When TiCl$_4$ adsorbed on the hydroxylated (0001) surface of wurtzite ZnO with 5.6 bridging OH per nm² (molecular adsorption, coverage 0.92 nm⁻²) is calculated with r2SCAN+rVV10 (remark: the slab has an unscreened polarization field; a bond of the surface opens), the shortest bond from adsorbate Cl to surface Zn is 2.38 Å, the shortest bond from adsorbate Ti to surface O is 1.68 Å and the largest change in Ti-Cl bond length on adsorption is 0.351 Å.